At the HSE level, Ba₁₅CuW₇ReO₄₀ (space group Cm, monoclinic) shows a heat of formation of -2.6 eV/atom.

According to LDA against the same mixture relaxed again, Cs₂Ba₄CuZn₄Ge₄Si₂₅ (space group I4̄, tetragonal) (compare: mixture) has an energy above the competing phase assemblage in the local-density approximation of 4 meV atom⁻¹.

At the r²SCAN level, Cs₂CuNbTe₄ (space group C2, monoclinic) shows a bulk modulus B_0 of 14 GPa.

According to HSE, AgBO₂ (space group Cc, monoclinic) has a volume of 16 Å^3/atom.

At the r²SCAN+rVV10 level, the (20-21) surface of NdAgCl4 (space group P3) shows a surface formation energy of 0.5 J m-2.

At the vdW-DF-cx level, Bi₂SeS₃ (space group Cmc2₁, orthorhombic) shows a volume of 25 Å^3/atom.

According to r²SCAN, Ru₃Zn (space group P2₁/m, monoclinic) has a volume of 14 Å^3/atom.

At the r²SCAN+rVV10 level, Cs₂NH₂ (space group C2, monoclinic) shows a volume of 37 Å^3/atom.

At the r²SCAN level, a (011̄2)-oriented surface of CsTh₂Te₃ (space group P3̄m1, trigonal) shows an electron work function of 2.6 eV.

According to r²SCAN, a (001)-oriented surface of HfZr₂N₄ (space group I4̄2d, tetragonal) (remark: may be polar) has a surface formation energy of 2.0 J m-2.

At the optB86b-vdW level, Cs2LiAlAs2 (space group Pmma) shows a magnetic moment of 0.0 μB/atom.

At the r²SCAN level, ScAl₃O₆ (space group Pna2₁, orthorhombic) shows a bulk modulus B_0 of 182 GPa.

According to r²SCAN, Ca2La2NiO6(O2) (space group P21/c) has a volume of 13 Å^3/atom.

At the r²SCAN level, Ni₄Ga₃Ge₄ (space group R3m, rhombohedral) shows a volume of 14 Å^3/atom.

According to r²SCAN, La2Pd8Si3As2 (space group Cmce) has a rigidity modulus of 38 GPa and a modulus of elasticity of 104 GPa.

According to r²SCAN+rVV10, a (100)-oriented surface of K₂Ba₃Hf₂O₅ClF₅ (space group P4mm, tetragonal) (remark: from the mean of two faces 0.6 eV apart; a learned potential puts a cut that couldn't be used 0.48 J/m² lower) has a semi-local DFT electron affinity (EA) of 1.03 eV and an ionization energy (IE) calculated with a semilocal XC functional of 4.74 eV.